{"formula": "near-interface Ge vacancy in SiO₂/Si₀.₇₅Ge₀.₂₅(001) (Si₀.₇₅Ge₀.₂₅ pseudomorphic to Si)", "case": "Si₀.₇₅Ge₀.₂₅ side of interface 1, d = 2.1 Å, NN = 1 Ge + 3 Si", "xc": "HSE06", "remark": "one site in one model; one charge is only metastable; the defect moves or rebonds away from this site; includes a wider rearrangement of the stack; this method missed its lab check", "(+1/0) charge transition level above the VBM of Si₀.₇₅Ge₀.₂₅ [eV]": -0.23, "E_CBM(Si₀.₇₅Ge₀.₂₅) − ε(+1/0) [eV]": 1.14, "ε(+1/0) − E_VBM, a-SiO₂ [eV]": 3.51, "depth of the (+1/0) defect level below the conduction band edge of amorphous SiO₂ [eV]": 3.96}
{"formula": "interstitial H near the interface of HfO2/SiO2 on Si0.75Ge0.25(001) strained to Si", "case": "0.7 Å into the amorphous SiO2 from interface 4, the lower (001) face of Si0.75Ge0.25 against SiO2, bonded to 1 O at charge +1, bonded to 1 Si at charge -1", "xc": "HSE06", "remark": "one site in one model; one charge is only metastable; the defect moves or rebonds away from this site; its depth differs with its charge; this method missed its lab check", "(+1/0) charge transition level above the VBM of Si₀.₇₅Ge₀.₂₅ [eV]": 1.19, "E_CBM(Si₀.₇₅Ge₀.₂₅) − ε(+1/0) [eV]": -0.28, "ε(+1/0) − E_VBM, a-HfO₂ [eV]": 4.70, "depth of the (+1/0) defect level below the conduction band edge of amorphous HfO₂ [eV]": 0.86, "ε(+1/0) − E_VBM, a-SiO₂ [eV]": 5.28, "depth of the (+1/0) defect level below the conduction band edge of amorphous SiO₂ [eV]": 2.19}